Calculated properties

Within DFT (r2SCAN), tetragonal Bi2 Ca2 Se1 Sr2 (I4/mmm, No. 139) (at 1 GPa) is found to have a relative volume change of -2.635 %. Within DFT (r2SCAN), tetragonal La3 N6 Ni2 (I4/mmm, No. 139) (at 1.5 GPa) is found to have a relative volume change of -0.888 %. Y3C2 (R-3m) (at 0.5 GPa) was studied in DFT (r2SCAN), where its relative volume change equals -0.921 %. rhombohedral S1 Sn5 Te4 (R-3m, No. 166) (at 8 GPa) was studied in DFT (r2SCAN), where its relative volume change equals -12.26 %. tetragonal Pb2 Se1 Te3 Zn2 (P-4m2, No. 115) (at 1.5 GPa) was studied in DFT (r2SCAN), where its relative volume change equals -3.962 %. Within DFT (r2SCAN), rhombohedral Pb5 Se7 Sn1 Zn1 (R3m, No. 160) (at 3 GPa) is found to have a relative volume change of -5.911 %. Bi2Te3 (R-3m) (at 1 GPa) was studied in DFT (r2SCAN), where its relative volume change equals -2.180 %. Within DFT (r2SCAN), hexagonal C40 TiSi₂ (at 4.5 GPa) is found to have a relative volume change of -2.780 %. Within DFT (PBEsol), Fe7Pt2Co5 (P4/mmm) (at 6 GPa) is found to have a relative volume change of -2.596 %. Within hybrid DFT (HSE06), rhombohedral Ag1 As1 I6 Li2 (R-3, No. 148) (at 6 GPa) is found to have a relative volume change of -17.22 %. tetragonal Au1 Ca1 Ga6 (P4/mmm, No. 123) (at 15 GPa) was studied in DFT (r2SCAN), where its relative volume change equals -14.45 %. WPt5 (P4/mmm) (at 5 GPa) was studied in DFT (r2SCAN), where its relative volume change equals -1.716 %.